Calculated properties

At the PET-OMat level, CsFeMo2O8 [P-3] (temperature: 800) shows a mean CLTE, 300 K to 800 K (MD, universal potential) of 23.3 ×10⁻⁶ K⁻¹ and an α_max − α_min among the a, b and c axes (300 K to 800 K, uMLIP-MD) of 57.2 ×10⁻⁶ K⁻¹.
At the PET-OMat level, MnV2O7 [C2] (temperature: 800) shows a mean CLTE, 300 K to 800 K (MD, universal potential) of 7.2 ×10⁻⁶ K⁻¹ and an α_max − α_min among the a, b and c axes (300 K to 800 K, uMLIP-MD) of 6.0 ×10⁻⁶ K⁻¹.
At the PET-MAD level, NaRh2AsO6 [C2/m, no. 12] (temperature: 800) shows a mean CLTE, 300 K to 800 K (MD, universal potential) of 18.9 ×10⁻⁶ K⁻¹ and an α_max − α_min among the a, b and c axes (300 K to 800 K, uMLIP-MD) of 30.7 ×10⁻⁶ K⁻¹.
According to PET-MAD, ordered Na0.375Li0.625F [F222, no. 22] (temperature: 800) has a mean CLTE, 300 K to 800 K (MD, universal potential) of 46.9 ×10⁻⁶ K⁻¹ and an α_max − α_min among the a, b and c axes (300 K to 800 K, uMLIP-MD) of 12.7 ×10⁻⁶ K⁻¹.